RhZnSn [F-43m] | DFT-r2SCAN | ΔEf -0.33 eV per atom
Ba2Mg4AgAuSi2 [Amm2, no. 38] | DFT (LDA) | ΔEf -0.45 eV per atom
Zr3TiCu2Au6 [I4mm] | PET-OMat-S (machine-learned potential) | ΔEf -0.47 eV per atom
BaSrAl2 [Cmcm] | rev-vdW-DF2 (remark: doubtful: it includes the strain energy of another functional's geometry) | ΔEf -0.21 eV per atom
Cs3RbPt2Bi4 [Amm2, no. 38] | PET-OMat-S (machine-learned potential) | ΔEf -0.34 eV per atom
Ta3Nb3W4Mo2 [I4/mmm, no. 139] | LAK (remark: doubtful: it includes the strain energy of another functional's geometry) | ΔEf -0.06 eV per atom
LiMnCl3 [R-3, no. 148] | r2SCAN+rVV10 | ΔEf -1.86 eV per atom
CoMoP2 [P6_3/mmc, no. 194] | DFT-PBEsol | ΔEf -0.74 eV per atom